{"formula": "a-InGaO (In:Ga = 1:5)", "case": "Ga atom (bonded to 5 O; 3.91 Å from the defect) at interstitial H (charge -1; as a hydroxyl; nearest metals Ga at 2.4 Å, Ga at 2.4 Å, In at 2.5 Å, In at 2.6 Å and Ga at 3.0 Å)", "xc": "r²SCAN", "remark": "not checked against measurements; a learned potential made the glass; metals trap two of the electrons, and in HSE06 such forms are almost never as stable as charge +1; without the cell's charged background, about 0.2 eV higher per unit of positive charge; with the core hole its sign may differ", "initial-state Ga 1s binding-energy shift (relative to its element's mean in the defect-free film) [eV]": -0.09, "initial-state Ga 1s binding-energy shift (relative to the same atom without the defect) [eV]": -0.14}
{"formula": "hafnium zirconium oxide (HfZrO4)", "sg": "Pc, No. 7", "case": "nearest-neighbor C_O–Mg_Hf pair, polar orthorhombic phase, Hf and Zr in alternate (001) planes, charge +2, at a 3-fold site of O, C1 symmetry, local vibrational mode: the 3rd highest of 3", "xc": "HSE06 at r²SCAN's lattice", "remark": "its lab check passed, but had no case like this; may lie within the host's longitudinal optical band", "harmonic wavenumber [cm-1]": 824}
{"formula": "aqueous cleavage of the Ge-Ge bond of Ge(GeH3)(OH)2-GeH3 (a cluster model of germanium) by HF with HCl", "case": "3 further explicit waters, etchant at 1 mol/L, its parts already together, associative path", "xc": "B3LYP-D4/C-PCM", "remark": "this method missed its lab check; ωB97M-V's barriers for Ge and SiGe are far above those from measured etch rates", "Gibbs energy rise at 25 °C (between the two points that set ωB97M-V's barrier) [kJ/mol]": 147.0}
{"formula": "a-InZnO (In:Zn = 1:3)", "case": "Zn atom (bonded to 4 O; 3.29 Å from the defect) at interstitial H (charge -1; as H on metal; nearest metals Zn at 1.7 Å, Zn at 1.8 Å, In at 2.7 Å, Zn at 2.7 Å and Zn at 2.9 Å)", "xc": "LAK on r²SCAN geometries", "remark": "such values missed their lab check; a learned potential made the glass; usually not the lowest form at this charge", "quadrupole coupling C_Q of ⁶⁷Zn [MHz]": -16.5}
{"formula": "W (110), bare", "case": "reaction Hf(NMe2)4 → C8H23HfN4* + H* (by C-H scission; Hf(NMe2)4 = tetrakis(dimethylamido)hafnium) at a full inhibitor layer of butylphosphonic acid (bound by BuPO3H2 → PC4H10O3* + ½ H2; 5.4 per nm²), less one molecule per cell,, 1.48 nm² cell, gas at 10 Pa", "xc": "transition-state theory on r²SCAN+rVV10", "remark": "not checked against measurements; from a constrained structure, not a true saddle; the reference layer relaxed to a lower form; with estimated vibrations", "log10 of the prefactor of the reaction from the adsorbed state in s⁻¹ (250 °C)": 8.5, "log10 of the rate constant of the reaction from the adsorbed state in s⁻¹ (250 °C)": -28.8}
{"formula": "a-Al2O3 with an OH site density of 7.2 sites/nm²", "case": "reaction OH* + aniline → NHPh* + H2O, 1.11 nm² cell, gas at 10 Pa", "xc": "transition-state theory on ωB97M-V//r²SCAN+rVV10", "remark": "r2SCAN+rVV10 missed its lab check on sticking probabilities; one patch of a glass that a learned potential made; the slab has a lower form", "log10 of the net rate per site in s⁻¹, ignoring competing reactions (150 °C)": -6.7, "log10 of the net rate per site in s⁻¹, ignoring competing reactions (250 °C)": -3.4, "log10 of the net rate per site in s⁻¹, ignoring competing reactions (350 °C)": -2.8, "log10 of the net rate per site in s⁻¹, ignoring competing reactions (450 °C)": -2.6}
{"formula": "polar orthorhombic (Pca21) Hf0.5Zr0.5O2 with Al on 6.25% of the cation sites and compensating vacancies on 1.56% of the O sites", "case": "(111) film at 0% biaxial strain, one quasi-random Hf15Zr15Al2O63 cell, uniform polarization reversal with the polar and spacer layers swapping roles", "xc": "GGA-PBEsol", "remark": "not checked against measurements", "energy of the reversed state relative to the start, with the dopants left in place [meV per formula unit]": 22.4, "spontaneous polarization (half the charge switched along c) [μC/cm²]": 42.7}
{"formula": "gaseous Mo(MeCp)⁻", "case": "septet, anion of: (methylcyclopentadienyl)molybdenum", "xc": "PBE0-D3(BJ)//ωB97X-D3(BJ)", "remark": "the quintet is spin-contaminated, so the true gap may differ much", "electronic energy of the quintet relative to the septet [eV]": 0.62}